MoCo2Ge3 in Pmc21
functional: r2SCAN meta-GGA
Ge 4p PDOS per atom integrated over occupied states: 2.8
barycentre of the filled part of the Ge 4p band referenced to the Fermi energy: -3.40 eV

SrAgAl in P21/c
functional: r2SCAN meta-GGA
Ag 4d PDOS per atom integrated over occupied states: 9.8
barycentre of the filled part of the Ag 4d band referenced to the Fermi energy: -5.33 eV
Al 3p PDOS per atom integrated over occupied states: 2.9
barycentre of the filled part of the Al 3p band referenced to the Fermi energy: -1.88 eV

Zr2NiPd in Amm2
functional: r2SCAN meta-GGA
Zr 4d PDOS per atom integrated over occupied states: 3.0
barycentre of the filled part of the Zr 4d band referenced to the Fermi energy: -2.26 eV
Ni 3d PDOS per atom integrated over occupied states: 8.8
barycentre of the filled part of the Ni 3d band referenced to the Fermi energy: -2.23 eV
Pd 4d PDOS per atom integrated over occupied states: 9.1
barycentre of the filled part of the Pd 4d band referenced to the Fermi energy: -4.33 eV

Ta4W2Ga3C3 in C2/c
functional: r2SCAN meta-GGA
Ta 5d PDOS per atom integrated over occupied states: 3.9
barycentre of the filled part of the Ta 5d band referenced to the Fermi energy: -3.87 eV
W 5d PDOS per atom integrated over occupied states: 4.9
barycentre of the filled part of the W 5d band referenced to the Fermi energy: -3.85 eV
Ga 4s PDOS per atom integrated over occupied states: 1.1
barycentre of the filled part of the Ga 4s band referenced to the Fermi energy: -7.16 eV

MgCrF5 in P2_12_12_1, No. 19
functional: r²SCAN+U
Cr 3d PDOS per atom integrated over occupied states: 3.8
occupied Cr 3d band center relative to the valence band maximum: -2.09 eV
F 2p PDOS per atom integrated over occupied states: 5.7
occupied F 2p band center relative to the valence band maximum: -3.71 eV

C6H12O in Pc
functional: r²SCAN+rVV10
C 2p PDOS per atom integrated over occupied states: 3.0
occupied C 2p band center relative to the valence band maximum: -3.86 eV
H 1s PDOS per atom integrated over occupied states: 0.7
occupied H 1s band center relative to the valence band maximum: -4.19 eV
O 2p PDOS per atom integrated over occupied states: 4.8
occupied O 2p band center relative to the valence band maximum: -3.07 eV

CsRbNiCl4 in P2_1/m, No. 11
functional: r²SCAN+U+rVV10
Cl 3p PDOS per atom integrated over occupied states: 5.7
occupied Cl 3p band center relative to the valence band maximum: -1.43 eV

Co3Ga2Ge2 in Immm, No. 71
functional: r2SCAN meta-GGA
Ge 4s PDOS per atom integrated over occupied states: 1.3
barycentre of the filled part of the Ge 4s band referenced to the Fermi energy: -9.66 eV
Ge 4p PDOS per atom integrated over occupied states: 2.8
barycentre of the filled part of the Ge 4p band referenced to the Fermi energy: -4.68 eV

La8NiIr3Au4 in R-3m
functional: r2SCAN meta-GGA
La 5d PDOS per atom integrated over occupied states: 2.1
barycentre of the filled part of the La 5d band referenced to the Fermi energy: -2.50 eV
La 4f PDOS per atom integrated over occupied states: 0.2
barycentre of the filled part of the La 4f band referenced to the Fermi energy: -2.15 eV
Ni 3d PDOS per atom integrated over occupied states: 8.9
barycentre of the filled part of the Ni 3d band referenced to the Fermi energy: -1.83 eV

Y2Ir3CuGa4 in P-4m2, No. 115
functional: r2SCAN meta-GGA
Y 4d PDOS per atom integrated over occupied states: 1.9
barycentre of the filled part of the Y 4d band referenced to the Fermi energy: -2.94 eV
Ir 5d PDOS per atom integrated over occupied states: 8.1
barycentre of the filled part of the Ir 5d band referenced to the Fermi energy: -2.80 eV
Cu 3d PDOS per atom integrated over occupied states: 9.7
barycentre of the filled part of the Cu 3d band referenced to the Fermi energy: -3.39 eV

SrNiAuGa2 in P4/nmm
functional: r2SCAN meta-GGA
Ni 3d PDOS per atom integrated over occupied states: 8.9
barycentre of the filled part of the Ni 3d band referenced to the Fermi energy: -1.73 eV
Au 5d PDOS per atom integrated over occupied states: 9.6
barycentre of the filled part of the Au 5d band referenced to the Fermi energy: -5.11 eV
Ga 4s PDOS per atom integrated over occupied states: 1.4
barycentre of the filled part of the Ga 4s band referenced to the Fermi energy: -6.39 eV

SmCuPb in P6_3mc, No. 186
functional: r2SCAN meta-GGA
Sm 5d PDOS per atom integrated over occupied states: 2.2
barycentre of the filled part of the Sm 5d band referenced to the Fermi energy: -2.42 eV
Cu 3d PDOS per atom integrated over occupied states: 9.7
barycentre of the filled part of the Cu 3d band referenced to the Fermi energy: -3.28 eV
Pb 6s PDOS per atom integrated over occupied states: 1.5
barycentre of the filled part of the Pb 6s band referenced to the Fermi energy: -9.34 eV